- h-thulium orthoferrite: r2SCAN+U mean Tm Bader volume 11.8 Å³, mean Fe Bader volume 8.9 Å³, mean O Bader volume 13.2 Å³
- C30H34N8O8 (No. 2): r2SCAN+rVV10 mean C Bader volume 9.2 Å³, mean H Bader volume 5.3 Å³, mean O Bader volume 18.0 Å³, mean N Bader volume 14.2 Å³
- CrCo3As4 (Pm): r2SCAN mean Cr Bader volume 10.3 Å³, mean Co Bader volume 10.9 Å³, mean As Bader volume 17.6 Å³
- LiScNiSi (No. 216): r2SCAN mean Li Bader volume 3.0 Å³, mean Sc Bader volume 10.7 Å³, mean Ni Bader volume 16.9 Å³, mean Si Bader volume 21.7 Å³
- Ta3O2 (No. 39): r2SCAN mean Ta Bader volume 15.1 Å³, mean O Bader volume 12.9 Å³
- Pd2CuZn9 (P-1): r2SCAN mean Pd Bader volume 16.9 Å³, mean Cu Bader volume 13.1 Å³, mean Zn Bader volume 13.3 Å³
- Zr3PS3 (No. 214): r2SCAN mean Zr Bader volume 13.2 Å³, mean P Bader volume 22.5 Å³, mean S Bader volume 26.5 Å³
- CaCrF6 (No. 148): r2SCAN+U mean Ca Bader volume 12.1 Å³, mean Cr Bader volume 6.3 Å³, mean F Bader volume 15.8 Å³
- Gd2CBr (No. 194): r2SCAN mean Gd Bader volume 18.3 Å³, mean C Bader volume 19.4 Å³, mean Br Bader volume 30.3 Å³
- Ca2TiPt4Ga3 (No. 115): r2SCAN mean Ca Bader volume 13.4 Å³, mean Ti Bader volume 11.1 Å³, mean Pt Bader volume 25.9 Å³, mean Ga Bader volume 15.1 Å³
- Fe3Al (triiron aluminide) (No. 139): r2SCAN mean Fe Bader volume 13.7 Å³, mean Al Bader volume 7.5 Å³
- Sc3RhInGa2Ge2 (Amm2): r2SCAN mean Sc Bader volume 11.9 Å³, mean Rh Bader volume 21.9 Å³, mean In Bader volume 20.7 Å³, mean Ga Bader volume 16.7 Å³, mean Ge Bader volume 25.5 Å³
- Ho3Mn3Ga2Si (P-62m): r2SCAN mean Ho Bader volume 17.1 Å³, mean Mn Bader volume 17.1 Å³, mean Ga Bader volume 25.4 Å³, mean Si Bader volume 23.4 Å³
- SmCu2Sn2 (No. 129): r2SCAN mean Sm Bader volume 20.6 Å³, mean Cu Bader volume 16.6 Å³, mean Sn Bader volume 24.5 Å³
- SrPdGa2Si (No. 44): r2SCAN mean Sr Bader volume 18.0 Å³, mean Pd Bader volume 21.8 Å³, mean Ga Bader volume 18.4 Å³, mean Si Bader volume 20.3 Å³
- Ba4PdTaO8 (No. 65): r2SCAN mean Ba Bader volume 23.5 Å³, mean Pd Bader volume 12.1 Å³, mean Ta Bader volume 8.8 Å³, mean O Bader volume 13.8 Å³
- La10Os2I15 (No. 2): r2SCAN+rVV10 mean La Bader volume 24.5 Å³, mean Os Bader volume 38.0 Å³, mean I Bader volume 50.7 Å³
- FrK2CoO2 (No. 139): r2SCAN mean Fr Bader volume 39.4 Å³, mean K Bader volume 19.2 Å³, mean Co Bader volume 23.8 Å³, mean O Bader volume 17.9 Å³
- HfZr5Ru4 (No. 123): r2SCAN mean Hf Bader volume 23.7 Å³, mean Zr Bader volume 14.4 Å³, mean Ru Bader volume 22.0 Å³
- Na2BaSi4 (No. 46): r2SCAN mean Na Bader volume 10.9 Å³, mean Ba Bader volume 28.9 Å³, mean Si Bader volume 33.4 Å³
- SrCaF5 (No. 123): r2SCAN mean Sr Bader volume 15.2 Å³, mean Ca Bader volume 11.3 Å³, mean F Bader volume 13.0 Å³
- Ni2Ru2Rh7 (P-1): r2SCAN mean Ni Bader volume 10.5 Å³, mean Ru Bader volume 13.5 Å³, mean Rh Bader volume 13.9 Å³
- RbBaCrO4 (Pnma): r2SCAN+U mean Rb Bader volume 24.0 Å³, mean Ba Bader volume 23.9 Å³, mean Cr Bader volume 7.5 Å³, mean O Bader volume 16.4 Å³
- YTiAsO (No. 129): r2SCAN mean Y Bader volume 13.9 Å³, mean Ti Bader volume 12.4 Å³, mean As Bader volume 30.2 Å³, mean O Bader volume 13.3 Å³
- Sr5Ag2Bi5 (No. 12): r2SCAN+rVV10 mean Sr Bader volume 21.5 Å³, mean Ag Bader volume 26.7 Å³, mean Bi Bader volume 46.6 Å³
- VPdCu (No. 129): r2SCAN mean V Bader volume 11.3 Å³, mean Pd Bader volume 17.0 Å³, mean Cu Bader volume 11.6 Å³
- CaAu2Ga (No. 62): r2SCAN mean Ca Bader volume 13.7 Å³, mean Au Bader volume 26.1 Å³, mean Ga Bader volume 15.5 Å³
- TiTa2Nb2B6 (No. 65): r2SCAN mean Ti Bader volume 8.5 Å³, mean Ta Bader volume 13.2 Å³, mean Nb Bader volume 12.7 Å³, mean B Bader volume 9.4 Å³
- HfZrPt (No. 69): r2SCAN mean Hf Bader volume 17.9 Å³, mean Zr Bader volume 17.8 Å³, mean Pt Bader volume 24.4 Å³
- CaAuIn5 (No. 123): r2SCAN mean Ca Bader volume 14.4 Å³, mean Au Bader volume 26.2 Å³, mean In Bader volume 26.7 Å³
- CuAg3Zn4 (P4/mmm): r2SCAN mean Cu Bader volume 13.0 Å³, mean Ag Bader volume 17.6 Å³, mean Zn Bader volume 13.0 Å³
- Mn4GeSe8 (No. 216): r2SCAN mean Mn Bader volume 11.0 Å³, mean Ge Bader volume 18.8 Å³, mean Se Bader volume 28.6 Å³